MgTiAuZn in F-43m by PBEsol+SOC -> stiffness matrix element C44 82.88 GPa, Poisson's ratio (Hill) 0.320, aggregate compressional wave velocity V_P 4.529 km s⁻¹, transverse acoustic velocity v_T in polycrystalline form 2.332 km s⁻¹, elastic-constant Debye temperature T_D 307.6 K
In2S3 (indium sulphide) in I4_1md by PBEsol -> lowest zone-center optical phonon frequency (negative if imaginary) 37.75 1/cm
Sc2O in P6_3mc by r²SCAN+D3(BJ) -> atomic volume 15.3 Å³/atom
BaAl2O4 (barium monoaluminate) in Ama2, +1% biaxial strain in the (001) plane by r²SCAN -> lowest zone-center optical phonon frequency (negative if imaginary) 37.09 1/cm, orientationally averaged electronic relative permittivity ε_r,∞ 2.864, directionally averaged long-wavelength refractive index 1.692 [experimental value: unstrained BaAl2O4 (P63): refractive index = 1.683 (at 589 nm)]
Ca4Au in Pm-3m by PET-OMat-S (machine-learned potential) -> atomic volume 39.0 Å³/atom
InHgBi2As2 in Pm by r²SCAN -> lattice parameter a 5.588 Å, cell length b 4.118 Å, cell length c 7.155 Å, volumetric mass density 8.907 g/cm³, mean nearest-neighbour distance 2.882 Å, β (conventional cell) 90.73 °
Pd9Mg2Zn in P-3m1 by PBEsol -> bulk modulus B_0 162 GPa
NaAgZnSnS4 in I-4 by LDA (remark: doubtful) -> hole conductivity effective mass (directional harmonic mean) 0.456 m0